First-principles data

Q: What does rev-vdW-DF2 give for Ti(OMe)4 adsorbed on bare NiSi(010), in the setting Pnma, whose b is the shortest axis (associative (non-dissociative) adsorption at 0.89 nm⁻²) (remark: may include a relaxation of the slab itself; partly dissociated, with a bond stretched by over 18%; the thin slab distorts; the surface is metastable, as it has a lower form)?
A: The shortest Ti-Ni bond length between adsorbate and surface is 2.39 Å.